Calculated properties

We ran ωB97M(2)//PBE0-D3(BJ) on the gas-phase reaction BiEt3 + NH3 → BiEt2(NH2) + C2H6 (remark: not checked against measurements) and found that its ΔH(298 K) of reaction is -9.2 kJ mol⁻¹. When the gas-phase reaction BCl2(O2CH) → BHCl2 + CO2 is calculated with ωB97M(2)//PBE0-D3(BJ) (remark: not checked against measurements), the ΔH(298 K) of reaction is 56.7 kJ mol⁻¹. We ran r²SCAN-D4//ωB97X-D3(BJ) on the homogeneous gas-phase silylation step CuCl + Si₂H₆ → Cu(SiH₃) + SiH₃Cl (remark: not checked against measurements) and found that its molar reaction enthalpy ΔrH at T = 298 K is -36.5 kJ mol⁻¹. When the homogeneous gas-phase silylation step TaF₅ + Si₂Cl₆ → Ta(SiCl₃)F₄ + SiCl₃F is calculated with CCSD(T)//ωB97X-D3(BJ) (remark: not checked against measurements), the molar reaction enthalpy ΔrH at T = 298 K is 33.7 kJ mol⁻¹. We ran ωB97M(2)//PBE0-D3(BJ) on the gas-phase reaction AlMeCl2 + NH3 → AlMeCl(NH2) + HCl (remark: not checked against measurements) and found that its ΔH(298 K) of reaction is 60.0 kJ mol⁻¹. When the insertion reaction RuCl₂(CO)₃ + SiH₂ → Ru(SiH₂Cl)Cl(CO)₃ in the gas phase is calculated with ωB97M-V//ωB97X-D3(BJ) (remark: this method missed its lab check on transition metals' reaction enthalpies), the molar reaction enthalpy ΔrH at T = 298 K is -359.0 kJ mol⁻¹, the ΔG_rxn (100 °C, 1 bar) is -299.6 kJ mol⁻¹, the ΔG_rxn (200 °C, 1 bar) is -283.0 kJ mol⁻¹, the ΔG_rxn (300 °C, 1 bar) is -266.4 kJ mol⁻¹ and the ΔG_rxn (400 °C, 1 bar) is -249.9 kJ mol⁻¹. When the gas-phase reaction ZnH(NH2) → Zn + NH3 is calculated with r²SCAN-D4//PBE0-D3(BJ) (remark: not checked against measurements), the ΔH(298 K) of reaction is 20.6 kJ mol⁻¹. When the gas-phase reaction Al(CH3CH(CH2)CH3)Br2 → AlBr2 + CH3CH(CH2)CH3 is calculated with RPBE//PBE0-D3(BJ) (remark: not checked against measurements), the enthalpy change for the reaction at 298 K is 270.1 kJ mol⁻¹.